Calculated properties

r2SCAN+rVV10 predicts that Ruddlesden-Popper Sr2TiO4 with 4 Sr replaced by Ca per 4 formula units (lowest arrangement found, stress-free, space group P-421m, the ideal Ruddlesden-Popper cell's axes a ≤ b) (remark: not checked against measurements) has a lattice parameter a of 3.861 angstrom, a lattice parameter b of 3.861 angstrom, a lattice constant c of 12.106 angstrom, a volume per formula unit of 90.23 Å^3 and a mean metal–anion–metal bridging angle between octahedra of 174.0 deg.
PBEsol on HSE06 geometries predicts that P_O in monoclinic indium gallium zinc oxide [P2/m, No. 10] (Ga and Zn ordered in rows, charge +2, spin 1/2, on the O site with 2 Ga and 2 Zn at a mean 2.03 Å, about C1 symmetry, nucleus: P with 1 O at 1.61 Å, 1 Zn at 2.30 Å and 2 Ga at 2.32 Å, part of the defect and with the most spin) (remark: this charge is never the stable one; the isotropic part lacks core polarization; in a test radical the isotropic part was over 25% off the all-electron value) has an isotropic component of the phosphorus-31 hyperfine tensor of 112 MHz and a b(³¹P) (A∥ = a + 2b) of 180 MHz.
ωB97X-D3(BJ) predicts that gaseous ReH3⁻ (quartet, anion of: rhenium trihydride) (remark: the ion may have a lower form) has a smallest rhenium–hydrogen internuclear separation (central atom to ligand) of 1.693 angstrom, a longest center-to-ligand Re–H distance of 1.808 angstrom, a smallest ∠(H–Re–H) of 69 deg and a maximum H-Re-H angle of 145 deg.
CCSD(T)//ωB97X-D3(BJ) predicts that the gas-phase dissociative ionization e⁻ + HMe-amd → CH3NHCNCH3⁺ + CH3 + 2 e⁻ (parent molecule: N,N'-dimethylacetamidine) has a 0 K thermochemical threshold energy of 9.50 eV.